| Compound | Case | Theory | Remark | 0 K thermochemical threshold energy [eV] |
|---|---|---|---|---|
| process InFCl<sub>2</sub>(g) + e⁻ → InFCl(g) + Cl⁺(g) + 2e⁻ | - | B2GP-PLYP-D3(BJ)//ωB97X-D3(BJ) | not checked against measurements | 16.45 |
| gas-phase dissociative ionization e⁻ + IrCp(C2H4) → IrCp + C2H4⁺ + 2 e⁻ | - | r2SCAN-D4//ωB97X-D3(BJ) | not checked against measurements | 13.16 |
| the gas-phase dissociative electron attachment e⁻ + Ru(CO)2(NH3) → Ru(CO)(NH3)⁻ + CO | - | ωB97M-V//ωB97X-D3(BJ) | not checked against measurements | 1.12 |
| the gas-phase ion-pair formation e⁻ + SiF(NH2)2 → Si(NH2)2⁺ + F⁻ + e⁻ | - | B2GP-PLYP-D3(BJ)//ωB97X-D3(BJ) | not checked against measurements | 9.34 |
| electron-attachment-induced cleavage of vapor-phase HNiPr<sub>2</sub> into neutral NiPr<sub>2</sub> and the atomic hydrogen anion | parent molecule: diisopropylamine | r2SCAN-D4//ωB97X-D3(BJ) | not checked against measurements | 3.05 |
| the gas-phase dissociative electron attachment e⁻ + HCOCl → CHCl + O⁻ | - | CCSD(T)//ωB97X-D3(BJ) | not checked against measurements; a ground state's spin is unsure; spin-contaminated | 6.31 |
| gas-phase dissociative ionization e⁻ + InMe(dmae) → In(dmae) + CH3⁺ + 2 e⁻ | dmae: 2-dimethylaminoethoxo | ωB97M-V//ωB97X-D3(BJ) | not checked against measurements | 10.54 |
| Sn⁻ + O<sub>2</sub>CH channel in DEA to Sn(O<sub>2</sub>CH) in the gas phase | - | PBE0-D3(BJ)//ωB97X-D3(BJ) | not checked against measurements | 2.73 |
| gas-phase dissociative ionization e⁻ + MeOH → CH3 + OH⁺ + 2 e⁻ | parent molecule: methanol | B2GP-PLYP-D3(BJ)//ωB97X-D3(BJ) | this method's mean absolute error is over its lab check's limit | 16.72 |
| electron-attachment-induced cleavage of vapor-phase WF(OH) into neutral W(OH) and the atomic fluorine anion | - | ωB97M-V//ωB97X-D3(BJ) | not checked against measurements; a ground state's spin is unsure | 3.06 |
| gas-phase dissociative ionization e⁻ + Me2NNH2 → CH3N(CH2)NH2⁺ + H + 2 e⁻ | parent molecule: 1,1-dimethylhydrazine | PBE0-D3(BJ)//ωB97X-D3(BJ) | - | 9.40 |
| dissociative electron attachment to gas-phase Mo(CO)(N<sub>2</sub>) producing Mo(CO)⁻ and N<sub>2</sub> | - | B2GP-PLYP-D3(BJ)//ωB97X-D3(BJ) | not checked against measurements; a ground state's spin is unsure | 0.06 |
| electron-attachment-induced dissociation of gaseous OsH into Os⁻ and a neutral hydrogen atom | - | PBE0-D3(BJ)//ωB97X-D3(BJ) | not checked against measurements | 1.61 |
| the gas-phase dissociative electron attachment e⁻ + n-C3F7OCF=CF2 → CF2CFOCF2CF2⁻ + CF3 | parent molecule: perfluoro(propyl vinyl ether) | ωB97M-V//ωB97X-D3(BJ) | not checked against measurements | 1.90 |
| gas-phase electron-impact dissociative ionization Hf(OH)<sub>3</sub> + e⁻ → OH⁺ + Hf(OH)<sub>2</sub> + 2e⁻ | - | PBE0-D3(BJ)//ωB97X-D3(BJ) | not checked against measurements | 18.43 |
| the gas-phase dissociative ionization e⁻ + Ru(CO)4(PH3) → Ru(CO)3(PH3)⁺ + CO + 2 e⁻ | - | r2SCAN-D4//ωB97X-D3(BJ) | not checked against measurements | 8.67 |